First-principles data

Crystal; Space group; Case; Functional; Result
ordered GaP0.8Sb0.2; No. 160; -; PET-OMat-S (machine-learned potential); "modulus of rigidity (Hill average) 40.09 GPa; VRH-averaged elastic modulus E 99.72 GPa; c11 120.0 GPa; c12 37.15 GPa; c13 32.51 GPa; c33 139.9 GPa"
Ag2AsS4Zn; No. 121; on the lattice of Cu2ZnAsS4; rev-vdW-DF2; D(E) averaged from about 0.2 eV below to about 0.2 eV above EF 0.276 states/eV per atom